Simulation summary

1. B2 RhAl in Pm-3m: SOGGA VRH Poisson's ratio 0.278, polycrystalline longitudinal sound velocity 6.677 km/s, shear sound speed (polycrystalline) 3.701 km/s, elastic-constant Debye temperature TD 521.5 K